Calculated properties

Q: What does GGA-PBEsol give for NaSrAs(10-10) in P-62m, No. 189 (d_slab = 13.5 Å)?
A: The E_surf is 0.72 J/m2.

Task: estimate the PET-OMat-S (machine-learned potential) result for the (11-20) surface of Cd5STe4 in R3m (4.6 Å film).
Answer: E_surf 0.15 J/m2

Q: What does PET-MAD-S 1.6 (machine-learned potential) give for LiMg2(10-10) in R32, No. 155 (d_slab = 4.7 Å)?
A: The E_surf is 0.70 J/m2.

In experiments on SiO2 (amorphous), the mean surface energy is 0.27 J/m² (surface enthalpy).
Q: What does GGA-PBEsol give for rutile-type silicon dioxide(001) (d_slab = 5.4 Å)?
A: The E_surf is 1.28 J/m2.